Computed values

* tetragonal ordered Ga₀.₂Al₀.₈As (space group I4̄, no. 82): PBEsol (remark: without LO-TO splitting) highest-frequency Γ mode without LO–TO splitting 353 1/cm
* Sn5S2Se3 (space group I4/mmm), on the lattice of Pb5S2Se3: r²SCAN average nearest-neighbor distance ⟨d_NN⟩ 2.840 angstrom, mean bond length between the Sn site and its 6 nearest neighbours 3.050 angstrom
* rhombohedral BaCrF₆ (space group R3̄m, no. 166), pressure: 12 GPa: HSEsol (remark: doubtful: the run may have ended in a false, metastable or unconverged electronic or spin state) largest local magnetic moment (spin contribution) 2.041 μ_B
* orthorhombic Sc₂Co₄BCSi₂ (space group Amm2, no. 38): vdW-DF3-opt2 mean atomic volume 11.3 Å³/atom
* cubic Mg₃GeO (space group Pm3̄m, no. 221): r²SCAN mean atomic volume 14.8 Å³/atom
* tetragonal Ag₃BiSe₄ (space group I4̄2m, no. 121): r²SCAN frequency of the lowest Γ-point optical mode (negative values denote imaginary frequencies) 26.71 1/cm
* orthorhombic ZrSn₂SiO₈ (space group Cmm2, no. 35): DD-PBE0 calculated bandgap energy 4.27 eV
* cubic TiIn₆ (space group Fm3̄m, no. 225): HSE06 heat of formation 0.01 eV atom⁻¹